DFT results

Ba3 Mn2 O5 Sc2 Si2 in I4/mmm | r2SCAN meta-GGA | E_f: -2.3 eV atom⁻¹
Al1 Cr2 La2 N5 in Cmcm | r2SCAN meta-GGA | energy above the convex hull of competing phases: 169 meV per atom
Pd5 Te1 in C2/m | linear response in r2SCAN | e-ph coupling parameter λ from the r²SCAN meta-GGA: 0.28
P1 S4 Sc1 in P-1 | r2SCAN+rVV10 | E_f: -1.1 eV atom⁻¹